DFT results

| Crystal | Space group | System | Functional | Remark | Result |
|---|---|---|---|---|---|
| clean ruthenium (0001) surface | - | reaction [C2H5S]* + Hf(NMe2)4 → NMe2* + [C2H5S]Hf(NMe2)3 (Hf(NMe2)4 = tetrakis(dimethylamido)hafnium) at a full inhibitor layer of ethanethiol (bound by EtSH → C2H5S* + ½ H2; 6.3 per nm²), less one molecule per cell,, simulation cell cross-section 1.57 nm² | r2SCAN+rVV10 | not checked against measurements; from a constrained structure, not a true saddle | energy of the transition state with respect to the separated reactants 2.65 eV; ETS − EIS, with the adsorbed state as initial state (IS) 3.31 eV |
| TiOsGe | Ima2 | r2SCAN-optimized geometry with lattice parameters c < a < b | PBEsol + Boltzmann transport with a constant relaxation time | the same calculation in r2SCAN missed its lab check on Hall coefficients for a constant mean free path; the mean Hall coefficient's sign depends on the scattering that is assumed; so anisotropic that a polycrystal's value can lie far from the mean | ordinary Hall coefficient R0 at 295 K in a weak field parallel to a (negative for electron-like carriers) -7.75 ×10⁻¹⁰ m³/C; initial slope dρ_H/dB of the ordinary Hall resistivity for B ∥ b at 295 K (negative if electron-like) 3.93 ×10⁻¹⁰ m³/C; RH (ordinary, B → 0, B ∥ c, T = 295 K, negative if electron-like) -3.88 ×10⁻¹⁰ m³/C; ordinary Hall coefficient R0 in the weak-field limit at 295 K, averaged over directions (negative for electron-like carriers) -2.57 ×10⁻¹⁰ m³/C |